Computed values

- Rb2CeO3 (space group C2/m, no. 12): DFT-r2SCAN nearest-neighbour Ce–O distance 2.30 Å, nearest-neighbour Rb–O distance 2.71 Å
- Na6AuF12 (space group P-1, no. 2): DFT-r2SCAN nearest-neighbour Au–F distance 1.91 Å, shortest F–F distance 2.01 Å, nearest-neighbour Na–F distance 2.16 Å
- Ti5Ga3O (space group P63/mcm, no. 193): DFT-r2SCAN nearest-neighbour Ti–O distance 2.18 Å, nearest-neighbour Ti–Ga distance 2.64 Å, shortest Ti–Ti distance 2.64 Å
- La4Ru2Zn (space group R-3m, no. 166): DFT-r2SCAN nearest-neighbour Ru–Zn distance 2.58 Å, nearest-neighbour La–Ru distance 2.96 Å
- Ca2SnS4 (space group Cmmm, no. 65): r2SCAN+rVV10 nearest-neighbour Sn–S distance 2.58 Å, nearest-neighbour Ca–S distance 2.80 Å
- C16H12N8PdPtS4 (space group C2/m, no. 12): r2SCAN+rVV10 nearest-neighbour C–H distance 1.09 Å, nearest-neighbour C–N distance 1.15 Å, shortest C–C distance 1.38 Å, nearest-neighbour C–S distance 1.73 Å, nearest-neighbour Pt–C distance 1.96 Å, nearest-neighbour Pd–S distance 2.31 Å
- ZrTaTe4 (space group P-3m1, no. 164): r2SCAN+rVV10 nearest-neighbour Ta–Te distance 2.81 Å, nearest-neighbour Zr–Te distance 2.88 Å
- KLiInI3 (space group P21/m, no. 11): r2SCAN+rVV10 nearest-neighbour Li–I distance 2.71 Å, nearest-neighbour In–I distance 3.18 Å, nearest-neighbour K–I distance 3.48 Å
- ZrPt2Cu2 (space group C2/m, no. 12): DFT-r2SCAN shortest Cu–Cu distance 2.55 Å, nearest-neighbour Pt–Cu distance 2.66 Å, nearest-neighbour Zr–Pt distance 2.75 Å
- ScRuGa3 (space group Pm-3m): DFT-r2SCAN nearest-neighbour Ru–Ga distance 2.60 Å, shortest Ga–Ga distance 2.72 Å, nearest-neighbour Sc–Ga distance 2.82 Å
- Cu3Se2 (space group R3m, no. 160): DFT-r2SCAN nearest-neighbour Cu–Se distance 2.36 Å
- Ba2ZnSn2 (space group C2/m, no. 12): DFT-r2SCAN nearest-neighbour Zn–Sn distance 2.77 Å, nearest-neighbour Ba–Sn distance 3.52 Å
- CsLiPuBr6 (space group P-31c, no. 163): r2SCAN+rVV10 nearest-neighbour Li–Br distance 2.73 Å, nearest-neighbour Pu–Br distance 2.76 Å, nearest-neighbour Cs–Br distance 3.56 Å
- NbVMo (space group I4mm): DFT-r2SCAN nearest-neighbour V–Mo distance 2.64 Å, nearest-neighbour Nb–Mo distance 2.76 Å
- PmPuBr5 (space group P21/m, no. 11): r2SCAN+rVV10 nearest-neighbour Pm–Br distance 2.91 Å, nearest-neighbour Pu–Br distance 2.99 Å
- Mg2UTeO8 (space group Cmmm): DFT-r2SCAN nearest-neighbour Te–O distance 1.86 Å, nearest-neighbour U–O distance 1.92 Å, nearest-neighbour Mg–O distance 2.03 Å